DFT results

Ga dangling bond (backed by three N) after H addition, near the Si3N4/GaN(1-100) interface, distance from interface 1 into the GaN: 0.6 Å by HISS (remark: one site in one model; a lower structure may be missing; not checked against measurements) -> passivation reaction energy (negative if exothermic) exchanging atoms with H2 molecules (Fermi level at mid-gap of GaN) 0.56 eV